With WC, we obtain for a neutral tantalum vacancy (V_{Ta}) in monoclinic lanthanum orthotantalate (cell size N_atoms = 24) a net magnetic moment of the simulation cell (spin only) of 1 μB and a largest local spin magnetic moment μ_spin of 0.368 μB.
Calculations on antimony on the cadmium site (Sb_{Cd}) (site 2 of 5) in Cd5SSe4 (Cm, no. 8) (on 1 of 15 sublattice sites) with r2SCAN+D4 (remark: doubtful: the moment doesn't fit the electron count, so bands are partly filled on this k-mesh) yield a net magnetic moment of the simulation cell (spin only) of 0.778 μB and a largest local spin magnetic moment μ_spin of 0.224 μB.
Calculations on a neutral zirconium vacancy (V_{Zr}) in Ba2ZrSnO6 (Fm-3m, no. 225) (cell size N_atoms = 40) with GGA-PBEsol (remark: doubtful: the moment doesn't fit the electron count, so bands are partly filled on this k-mesh) yield a net magnetic moment of the simulation cell (spin only) of 3.336 μB and a largest local spin magnetic moment μ_spin of 0.310 μB.
With PW91, we obtain for vanadium on the hafnium site in Li2HfWO6 (R3, no. 146) (on 1 of 4 sublattice sites) (remark: doubtful) a net magnetic moment of the simulation cell (spin only) of 1 μB.
With GGA-PBE, we obtain for a neutral germanium self-interstitial (Ge_{i}) in β-germanium(IV) nitride (cell size N_atoms = 28) (remark: doubtful) a net magnetic moment of the simulation cell (spin only) of 0.389 μB and a largest local spin magnetic moment μ_spin of 0.287 μB.
Calculations on a neutral zinc vacancy (V_{Zn}) (site 2 of 4) in MgZn2O3 (P3m1, no. 156) (cell size N_atoms = 36) with r²SCAN (remark: doubtful: the moment doesn't fit the electron count, so bands are partly filled on this k-mesh) yield a net magnetic moment of the simulation cell (spin only) of 1.774 μB and a largest local spin magnetic moment μ_spin of 0.362 μB.
Calculations on a neutral fluorine vacancy (V_{F}) (next to 2 Mn and 1 Zn) in MnZnF4 (Cmmm, no. 65) (cell size N_atoms = 24) with PBE+U yield a net magnetic moment of the simulation cell (spin only) of 19 μB and a largest local spin magnetic moment μ_spin of 4.727 μB.
Calculations on carbon on the nitrogen site (C_{N}) (site 4 of 4) in In3Al2GaN6 (Cm, no. 8) (on 1 of 24 sublattice sites) with PBE+D3(BJ) yield a net magnetic moment of the simulation cell (spin only) of 0.994 μB and a largest local spin magnetic moment μ_spin of 0.410 μB.
With revPBE, we obtain for calcium on the sodium site (Ca_{Na}) in NaBaPdH3 (P63/mmc, no. 194) (on 1 of 6 sublattice sites) a net magnetic moment of the simulation cell (spin only) of 0.994 μB and a largest local spin magnetic moment μ_spin of 0.123 μB.
Calculations on a neutral fluorine vacancy (V_{F}) in cubic rubidium cadmium trifluoride (Pm-3m, no. 221) (cell size N_atoms = 40) with HSE (remark: doubtful) yield a net magnetic moment of the simulation cell (spin only) of 1 μB.
With GGA-PBEsol, we obtain for copper on the manganese site (Cu_{Mn}) in cubic perovskite cesium manganese trifluoride (on 1 of 6 sublattice sites) a net magnetic moment of the simulation cell (spin only) of 4 μB and a largest local spin magnetic moment μ_spin of 4.055 μB.
Calculations on silicon on the indium site (Si_{In}) in Sc3In2N5 (R-3m, no. 166) (on 1 of 6 sublattice sites) with optB88-vdW (remark: doubtful) yield a net magnetic moment of the simulation cell (spin only) of 0.363 μB and a largest local spin magnetic moment μ_spin of 0.048 μB.
Calculations on a neutral Sc-on-Na antisite defect in ScNaNCl (R3m) (52-atom cell) with AM05 yield a net magnetic moment of the simulation cell (spin only) of 2 μB and a largest local spin magnetic moment μ_spin of 0.455 μB.
With DFT-LDA, we obtain for a neutral interstitial hydrogen atom (H_{i}) in magnesium metavanadate (MgV2O6) (C2/m, no. 12) (cell size N_atoms = 27) a net magnetic moment of the simulation cell (spin only) of 1 μB and a largest local spin magnetic moment μ_spin of 0.903 μB.
With DFT-LDA, we obtain for Sr substituting for K in KMgP (P4/nmm) (1 in 8) (remark: doubtful) a net magnetic moment of the simulation cell (spin only) of 0.000 μB and a largest local spin magnetic moment μ_spin of 0.000 μB.
Calculations on nitrogen on the oxygen site (N_{O}) (site 3 of 3) in Sn3GeO8 (Immm, no. 71) (on 1 of 16 sublattice sites) with GGA-PBE (remark: doubtful) yield a net magnetic moment of the simulation cell (spin only) of 1 μB.
Calculations on a neutral yttrium vacancy (V_{Y}) (site 1 of 4) in GaY2N3 (P3m1, no. 156) (cell size N_atoms = 36) with DFT-LDA (remark: doubtful) yield a net magnetic moment of the simulation cell (spin only) of 0.000 μB and a largest local spin magnetic moment μ_spin of 0.000 μB.
With vdW-DF-cx, we obtain for bismuth on the zirconium site (Bi_{Zr}) in cubic perovskite BZO (on 1 of 8 sublattice sites) (remark: doubtful) a net magnetic moment of the simulation cell (spin only) of 0.406 μB and a largest local spin magnetic moment μ_spin of 0.073 μB.
With WC, we obtain for a neutral barium vacancy (V_{Ba}) in barium titanium oxide (BaTiO3) (Pm, no. 6) (30-atom simulation cell, -1% equibiaxial strain parallel to (001)) (remark: doubtful: the moment doesn't fit the electron count, so bands are partly filled on this k-mesh) a net magnetic moment of the simulation cell (spin only) of 1.468 μB and a largest local spin magnetic moment μ_spin of 0.177 μB.
Calculations on phosphorus on the sulfur site (P_{S}) (site 2 of 2) in Mg3S2Se (P3m1, no. 156) (on 1 of 8 sublattice sites) with PW91 yield a net magnetic moment of the simulation cell (spin only) of 1 μB and a largest local spin magnetic moment μ_spin of 0.630 μB.
Calculations on a neutral cobalt vacancy (V_{Co}) in layered lithium cobaltate (cell size N_atoms = 28) with BLYP yield a net magnetic moment of the simulation cell (spin only) of 3 μB and a largest local spin magnetic moment μ_spin of 0.358 μB.
Calculations on mercury on the silver site (Hg_{Ag}) in silver aluminium telluride (AgAlTe2) (I-42d, no. 122) (12.5% Hg doping) with GGA-PBE (remark: doubtful) yield a net magnetic moment of the simulation cell (spin only) of 0.500 μB and a largest local spin magnetic moment μ_spin of 0.091 μB.
Calculations on a neutral arsenic antisite on the gallium site (As_{Ga}) (site 3 of 3) in Ga5AlAs6 (R3, no. 146) (cell size N_atoms = 48) with GGA-PBE (remark: doubtful) yield a net magnetic moment of the simulation cell (spin only) of 0.165 μB and a largest local spin magnetic moment μ_spin of 0.012 μB.
Calculations on a neutral molybdenum antisite on the selenium site (Mo_{Se}) (site 3 of 3) in Mo4SSe3Te4 (P3m1, no. 156) (cell size N_atoms = 48) with vdW-DF-cx yield a net magnetic moment of the simulation cell (spin only) of 1.998 μB and a largest local spin magnetic moment μ_spin of 1.363 μB.